Calculated properties

compound	symmetry	system	functional	remark	workfunction [eV]
CuNi₂Co₂(101̄0) surface	P3̄m1, trigonal	8.5 Å film	HSE06	doubtful	3.9
Sn₆Au₂Pd	-	(100) surface slab, about 10 Å thick (on the ordered crystal's own axes)	LDA	-	4.5
Ag₅Pd₆Mg(010) surface	Cmmm, orthorhombic	6.0 Å film	HSE06	doubtful	4.9
MnZr₄(101) surface	I4/m, tetragonal	8.9 Å film	vdW-DF-C09	-	2.7
Ga₄Pd₂RhBa(112̄0) surface	R3̄m, rhombohedral	8.5 Å film	HSE06	-	3.8
Au3Ag2In	Pmmn	(100) surface, 7.2 Å film	r2SCAN+SOC	-	4.7
AuCu8	I4/mmm	(110) surface, 10.9 Å film	r²SCAN	-	4.5
NbSrO₃(112̄0) surface	R3̄c, rhombohedral	5.7 Å film	HSE06	-	2.8
V3Ag2	I4/mmm	(110) surface, 6.4 Å film	r²SCAN	-	4.4
CuAu(101) surface	I4₁/amd, tetragonal	10.3 Å film	vdW-DF3-opt2	-	5.0
AuZr₂Ge₂(100) surface	P4/mbm, tetragonal	13.6 Å film	HSE06	-	3.6
Ni₄Si(110) surface	I4/m, tetragonal	15.3 Å film	r2SCAN+rVV10	-	4.5
Al₂Zn₂Ca(110) surface	P4/nmm, tetragonal	8.3 Å film	LDA	-	4.0
Au₄Fe	-	(101) surface slab, about 8 Å thick ({551} on the underlying cubic axes), with Hg for the outermost Au	rMS-RPBEl	-	4.4
GaPtNb₆(100) surface	I4/mmm, tetragonal	4.8 Å film	r²SCAN	-	4.5
InTeS(110) surface	P2₁/c, monoclinic	8.4 Å film	PBEsol	-	4.9